First-principles data

a Si vacancy near the Si3N4/Si(111) interface (4.6 Å into the Si from interface 1, at a site bonded to 4 Si) was studied in r2SCAN (remark: one site in one model; shallow levels aren't counted; a nearby site is lower; a lower state of another sort isn't counted), where its stable charge with the Fermi level at the VBM of Si equals 0.00 e and its stable charge with the Fermi level at the CBM of Si equals -1 e.
Within HSE06, N on Si's site near the interface of SiO2 on Si(001) (model 3) (7.3 Å into the Si from interface 1) (remark: one site in one model; shallow levels aren't counted) is found to have a stable charge with the Fermi level at the VBM of Si of 1 e and a stable charge with the Fermi level at the CBM of Si of -1 e.
Within HSE06, an O vacancy decorated with 2 H atoms in the interfacial region of HfO2 on Si(001) (1.1 Å into the amorphous HfO2 from interface 1, the upper (001) face of Si against HfO2) (remark: one site in one model; shallow levels aren't counted) is found to have a stable charge with the Fermi level at the VBM of Si of 2 e and a stable charge with the Fermi level at the CBM of Si of 0.00 e.
H interstitial near the Al2O3–Si(001) interface (0.1 Å into the Si from interface 1, the upper (001) face of Si against Al2O3, bonded to 1 O at charge +1, bonded to 1 Si at charge -1) was studied in HISS (remark: one site in one model; shallow levels aren't counted), where its stable charge with the Fermi level at the VBM of Si equals 1 e and its stable charge with the Fermi level at the CBM of Si equals -1 e.
Within HSE06, oxygen vacancy (V_O) in the vicinity of the HfSiO4/Si(001) interface (0.7 Å into the amorphous HfSiO4 from interface 2, the lower (001) face of Si against HfSiO4, at a site bonded to 2 Hf + 1 Si) (remark: one site in one model; shallow levels aren't counted; a lower structure may be missing) is found to have a stable charge with the Fermi level at the VBM of Si of 2 e and a stable charge with the Fermi level at the CBM of Si of 0.00 e.
Within HSE06, a Si vacancy near the Si2N2O/Si(001) interface (3.5 Å into the Si from interface 1) (remark: one site in one model; shallow levels aren't counted; a nearby site is lower; a lower state of another sort isn't counted; a broken-symmetry spin state) is found to have a stable charge with the Fermi level at the VBM of Si of 1 e and a stable charge with the Fermi level at the CBM of Si of -2 e.
a V_Si–H complex near the interface of Si4O5N2 on Si(001) (3.4 Å into the Si from interface 1) was studied in HISS (remark: one site in one model; shallow levels aren't counted), where its stable charge with the Fermi level at the VBM of Si equals 1 e and its stable charge with the Fermi level at the CBM of Si equals -1 e.